DFT results

We ran r2SCAN+rVV10 on ScBaSb (space group I4/mmm, tetragonal) and found that its λ_dip (reflectance) is 740 nm and its reflectance R(λ_dip) is 28 %. When D019 Ti3Ga (space group P63/mmc) is calculated with r²SCAN, the λ_dip (reflectance) is 410 nm and the reflectance R(λ_dip) is 49 %. When Ir4YLa2Ge3 (space group P-4m2, tetragonal) is calculated with r²SCAN, the λ_dip (reflectance) is 670 nm and the reflectance R(λ_dip) is 42 %. When V3Rh2 (space group I4/mmm) is calculated with r²SCAN, the λ_dip (reflectance) is 410 nm and the reflectance R(λ_dip) is 60 %. We ran r²SCAN on Ir2CaSrSi2 (space group P4mm, tetragonal) and found that its λ_dip (reflectance) is 410 nm and its reflectance R(λ_dip) is 30 %. We ran r²SCAN on YCa4S5 (space group I4/mmm, tetragonal) and found that its λ_dip (reflectance) is 670 nm and its reflectance R(λ_dip) is 3 %. We ran r2SCAN+rVV10 on RhLa6Se3S2 (space group C2/m, monoclinic) and found that its λ_dip (reflectance) is 570 nm and its reflectance R(λ_dip) is 20 %. We ran r²SCAN on PdVTi (space group P4/nmm, tetragonal) and found that its λ_dip (reflectance) is 450 nm and its reflectance R(λ_dip) is 53 %. We ran r²SCAN on Au2Ir3La6 (space group C2/m, monoclinic) and found that its λ_dip (reflectance) is 470 nm and its reflectance R(λ_dip) is 33 %. When Ca2Pd6SiB (space group R-3m) is calculated with r²SCAN, the λ_dip (reflectance) is 700 nm and the reflectance R(λ_dip) is 45 %. When In2Se (space group P-3m1) is calculated with r2SCAN+rVV10, the λ_dip (reflectance) is 420 nm and the reflectance R(λ_dip) is 55 %. We ran r²SCAN on ZnPd2Fe (space group P4/mmm, tetragonal) and found that its λ_dip (reflectance) is 530 nm and its reflectance R(λ_dip) is 52 %. We ran r²SCAN on AgPdIrLa2 (space group P4/nmm, tetragonal) and found that its λ_dip (reflectance) is 420 nm and its reflectance R(λ_dip) is 47 %. We ran r²SCAN on Al9LaSr2 (space group R-3m, rhombohedral) and found that its λ_dip (reflectance) is 430 nm and its reflectance R(λ_dip) is 61 %. When AlPt6Sc5 (space group Immm, orthorhombic) is calculated with r²SCAN, the λ_dip (reflectance) is 420 nm and the reflectance R(λ_dip) is 22 %. When Sc5Pd6Al (space group Immm) is calculated with r²SCAN, the λ_dip (reflectance) is 410 nm and the reflectance R(λ_dip) is 26 %.